HfNb4Sb4 (space group #87) | r²SCAN | L* (CIELAB colour) 75 | CIELAB a* (+ red, − green) 2 | b* (CIELAB color) 2 | colour coordinate C* (CIELAB) 3
RbCaH3 (space group #221) | r²SCAN | valence-band separation Ev1 − Ev2 0.00 eV
CsNa4Hg3F12 (space group #204) | r²SCAN | net μ_spin (SOC) 0.31 μB per formula unit
K3BP2 (space group C2/c) | r2SCAN+rVV10 | valence-band separation Ev1 − Ev2 0.01 eV
Ti2Sn (space group #139) | r²SCAN | L* (CIELAB colour) 77 | CIELAB a* (+ red, − green) 1 | b* (CIELAB color) 3 | colour coordinate C* (CIELAB) 3
Cs2NaTiOF5 (space group I4mm) | r²SCAN | mh* (ab plane) 2.7 mₑ
Rb5NdO4 (space group #59) | r2SCAN+rVV10 shifted to the HSE06 gap (remark: 4f levels left out) | photon energy at which the direct absorption coefficient reaches 1 μm⁻¹ 4.00 eV | computed blueshift of the absorption onset from the bandgap 1.03 eV | photon energy at which the direct absorption coefficient reaches 10 μm⁻¹ 4.54 eV | α_dir(589 nm) 0.00 per μm | ideal solar conversion efficiency of a 0.5 micron thick PV cell without phonon-assisted absorption 0.6 %
BaSrCrAmO6 (space group #15) | r2SCAN+U | maximum integrated spin magnetization within an atomic sphere 4.00 Bohr magnetons | energy of the lowest competing magnetic order relative to the lowest altermagnetic order -11 meV per magnetic atom